1. gas-phase reaction CH2CHCHCCH2 → CH2CCHCCH + H2: transition-state theory on CCSD(T)//PBE0-D3(BJ) with Lindemann falloff (remark: the same calculation in ωB97M-V missed its lab check on main-group rates) log10 of the first-order rate constant in s⁻¹ at 300 °C under 100 Pa of N₂ -18.9
2. Si(100)-(2×1), with one H on each dimer atom, band of the antisymmetric deformation of CH3 bonded to N (8 modes per cell) at the reacting site after the step Si-H* + HfCp(NMe2)3 → Si-Hf(C5H5)(NMe2)2* + HNMe2, 1.2 nm² cell: DFT (PBEsol) (remark: not checked against measurements; the product may have lower forms; rough, from few k-points) in-plane IR intensity per cell (x + y) 63 km/mol